Computed values

Task: estimate the rev-vdW-DF2//r²SCAN+rVV10 result for the reaction 1/2 S2(g) → S(surface) on Mo(100) surface carrying 10.1 adsorbed sulfur atoms per nm², with no termination before adsorption (surface unit cell of 0.79 nm²) (remark: r2SCAN+rVV10 missed its lab check; r2SCAN+rVV10's magnetism here may be an artefact).
Answer: mean energy of reaction for building up this coverage from zero -3.59 eV and mean energy of reaction for raising the coverage from 7.6 per nm² to this value -3.16 eV

Task: estimate the (RPA+rSE)@PBEsol//r²SCAN+rVV10 result for the reaction O(surface) + 2 HCl(g) → 2 Cl(surface) + H2O(g) on initially bare α-Al2O3(0001), after replacing 5.1 O per nm² by 2 Cl each (1.37 nm² cell) (remark: not checked against measurements; a rebuilt layer, which a real surface needn't reach).
Answer: mean energy of reaction for building up this coverage from zero -0.72 eV

Task: estimate the rev-vdW-DF2//r²SCAN+rVV10 result for the reaction H(g) → H(surface) on H-covered Ge(100) at 4.7 H atoms/nm², starting from the clean p(2×2) buckled-dimer surface (surface unit cell of 1.28 nm²) (remark: r2SCAN+rVV10 missed its lab check on metals).
Answer: mean energy of reaction for building up this coverage from zero -2.86 eV

Task: estimate the r²SCAN+rVV10 result for the reaction O(surface) + Br2(g) → 2 Br(surface) + 1/2 O2(g) on initially bare monoclinic HfO₂ (1̄11) surface after exchanging 0.8 O nm⁻² for 2 Br apiece (surface unit cell of 1.31 nm²) (remark: not checked against measurements).
Answer: mean energy of reaction for building up this coverage from zero -1.05 eV

Q: What does RPBE//r²SCAN+rVV10 give for the reaction 1/2 H2(g) → H(surface) on TiN(100) + 1.4 H/nm² (adsorbed on the bare surface) (surface unit cell of 0.71 nm²) (remark: not checked against measurements)?
A: The mean energy of reaction for building up this coverage from zero is 0.33 eV.

Q: What does HSE06//r²SCAN+rVV10 give for the reaction HF(g) → F(surface) + 1/2 H2(g) on GaN(101̄0) + 12.2 F/nm² (adsorbed on the bare surface) (surface unit cell of 0.99 nm²) (remark: not checked against measurements; a rebuilt layer, which a real surface needn't reach)?
A: The mean energy of reaction for building up this coverage from zero is -0.25 eV.

Task: estimate the rev-vdW-DF2//r²SCAN+rVV10 result for the reaction O(g) → O(surface) on Al(110) surface carrying 4.4 adsorbed oxygen atoms per nm², with no termination before adsorption (surface unit cell of 0.90 nm²) (remark: r2SCAN+rVV10 missed its lab check; a rebuilt layer, which a real surface needn't reach).
Answer: mean energy of reaction for building up this coverage from zero -7.54 eV

Task: estimate the RPBE//r²SCAN+rVV10 result for the reaction H(surface) + HI(g) → I(surface) + H2(g) on (2×1)-reconstructed Si(100) with one H on every dimer atom after H→I exchange of 3.4 per nm² (surface unit cell of 1.18 nm²) (remark: r2SCAN+rVV10 missed its lab check on metals).
Answer: mean energy of reaction for building up this coverage from zero -0.66 eV and mean energy of reaction for raising the coverage from 1.7 per nm² to this value -0.64 eV

Task: estimate the rev-vdW-DF2//r²SCAN+rVV10 result for the reaction HF(g) → F(surface) + 1/2 H2(g) on Cu(111) surface carrying 4.6 adsorbed fluorine atoms per nm², with no termination before adsorption (surface unit cell of 0.66 nm²) (remark: r2SCAN+rVV10 missed its lab check).
Answer: mean energy of reaction for building up this coverage from zero -0.09 eV

Task: estimate the RPA@PBEsol//r²SCAN+rVV10 result for the reaction HCl(g) → HCl(surface, split or whole) on initially bare β-Si3N4(10-10), after adsorbing 3.0 HCl per nm² (1.32 nm² cell) (remark: not checked against measurements; a rebuilt layer, which a real surface needn't reach).
Answer: mean energy of reaction for building up this coverage from zero -4.10 eV

Task: estimate the RPBE//r²SCAN+rVV10 result for the reaction O(surface) + 2 HF(g) → 2 F(surface) + H2O(g) on α-cristobalite SiO₂(101) (initially 4.9 F/nm²) after 0.6 (O → 2 F) exchanges per nm² (surface unit cell of 1.63 nm²) (remark: not checked against measurements).
Answer: mean energy of reaction for building up this coverage from zero -0.63 eV

Task: estimate the r²SCAN+rVV10 result for the reaction HF(g) → HF(surface, split or whole) on AlN(10-10), with one NH2 on each top Al and one H on each top N, after adsorbing 6.5 HF per nm² (surface unit cell of 0.93 nm²) (remark: not checked against measurements).
Answer: mean energy of reaction for building up this coverage from zero -1.78 eV and mean energy of reaction for raising the coverage from 4.3 per nm² to this value -1.82 eV

Q: What does RPBE//r²SCAN+rVV10 give for the reaction HCl(g) → HCl(surface, split or whole) on Si₀.₅Ge₀.₅(100)-(2×1), with one H on each dimer atom, after adsorbing 3.3 HCl per nm² (surface unit cell of 1.23 nm²) (remark: r2SCAN+rVV10 missed its lab check on metals; a rebuilt layer, which a real surface needn't reach; one random arrangement of the alloy)?
A: The mean energy of reaction for building up this coverage from zero is -0.36 eV and the mean energy of reaction for raising the coverage from 2.4 per nm² to this value is -0.08 eV.

Task: estimate the RPBE//r²SCAN+rVV10 result for the reaction H(surface) + 1/2 F2(g) → F(surface) + 1/2 H2(g) on 4H-SiC(0001), with one H on each top Si atom, after replacing 9.2 H per nm² by F (surface unit cell of 0.98 nm²) (remark: r2SCAN+rVV10 missed its lab check on metals; a rebuilt layer, which a real surface needn't reach; on the hexagonally stacked one of this polytype's two terraces).
Answer: mean energy of reaction for building up this coverage from zero -3.78 eV

Task: estimate the RPBE//r²SCAN+rVV10 result for the reaction 1/2 H2(g) → H(surface) on Ru(0001) surface carrying 5.3 adsorbed hydrogen atoms per nm², with no termination before adsorption (surface unit cell of 0.76 nm²) (remark: r2SCAN+rVV10 missed its lab check).
Answer: mean energy of reaction for building up this coverage from zero -0.45 eV and mean energy of reaction for raising the coverage from 4.0 per nm² to this value -0.42 eV

Task: estimate the HSE06//r²SCAN+rVV10 result for the reaction O(surface) + Cl2(g) → 2 Cl(surface) + 1/2 O2(g) on initially bare bixbyite In2O3(111), after replacing 0.6 O per nm² by 2 Cl each (1.78 nm² cell) (remark: not checked against measurements).
Answer: mean energy of reaction for building up this coverage from zero -2.27 eV

Q: What does HSE06//r²SCAN+rVV10 give for the reaction O(surface) + F2(g) → 2 F(surface) + 1/2 O2(g) on InGaZnO₄ (amorphous, initially bare) after 2-for-1 substitution of F for O at 1.7 O sites per square nanometer (surface unit cell of 1.16 nm²) (remark: not checked against measurements; one patch of a glass that a learned potential made)?
A: The mean energy of reaction for building up this coverage from zero is -5.02 eV.

Q: What does r²SCAN+rVV10 give for the reaction 1/2 N2(g) → N(surface) on Ir(111) surface carrying 11.8 adsorbed nitrogen atoms per nm², with no termination before adsorption (surface unit cell of 0.76 nm²) (remark: this method missed its lab check)?
A: The mean energy of reaction for building up this coverage from zero is 0.46 eV and the mean energy of reaction for raising the coverage from 7.9 per nm² to this value is 1.18 eV.

Q: What does HSE06//r²SCAN+rVV10 give for the reaction O(surface) + Br2(g) → 2 Br(surface) + 1/2 O2(g) on anatase TiO₂(101) after O-to-Br exchange of 2.6 O atoms/nm² (2 Br per O removed), starting from the clean surface (surface unit cell of 1.16 nm²) (remark: not checked against measurements)?
A: The mean energy of reaction for building up this coverage from zero is 0.83 eV.